According to r2SCAN+rVV10, a (100)-oriented tetragonal NaGaSe2 surface in I4/mcm, #140 has a surface energy γ of 0.33 J/m2. At the r2SCAN+rVV10 level, the (112) surface of CrSCl in I41/a shows a surface energy γ of 0.65 J/m2. According to r2SCAN+rVV10, the (11-20) surface of Zn2ScAlSeS4 in R3m has a surface energy γ of 0.66 J/m2. At the r2SCAN+rVV10 level, a (2-1-13)-oriented rhombohedral Sc3RhO6 surface in R3, #146 (remark: may be polar) shows a surface energy γ of 2.01 J/m2. At the DFT (r2SCAN) level, the (111) surface of Pt2MoO7 in C2 (remark: may be polar) shows a surface energy γ of 1.10 J/m2. According to r2SCAN+rVV10, a (010)-oriented orthorhombic InSn3Sb surface in Imma, #74 has a surface energy γ of 0.58 J/m2. At the DFT (r2SCAN) level, a (110)-oriented beta′-AuZn surface shows a surface energy γ of 0.90 J/m2. At the DFT (r2SCAN) level, a (010)-oriented orthorhombic Nb3C2 surface in Fddd, #70 shows a surface energy γ of 2.18 J/m2. At the DFT (r2SCAN) level, the (10-13) surface of Mg2NbN3 in P-3m1 shows a surface energy γ of 1.14 J/m2. At the DFT (r2SCAN) level, the (310) surface of Lu2MgSe4 in Fd-3m shows a surface energy γ of 0.70 J/m2. At the DFT (PBEsol) level, the (10-14) surface of V9InSn2 in P-3c1 shows a surface energy γ of 2.08 J/m2. According to DFT (r2SCAN), a (111)-oriented cubic FePd6Au surface in Fm-3m, #225 has a surface energy γ of 1.43 J/m2.